Computed values

crystal	space group	case	method	remark	result
B11 TiCu	-	(110) biaxial strain, ε_∥ = +3%, ε_⊥ = 0	LDA	-	density of states within about 0.2 eV of the Fermi level 0.656 states/eV per atom; mean Fermi velocity 3.679 10⁵ m/s
YCr2SiP	I4mm	-	r²SCAN	not the ground state	density of states within about 0.2 eV of the Fermi level 0.589 states/eV per atom; spin polarisation near the Fermi level -31.43 %; largest spin moment on one atom 2.323 μB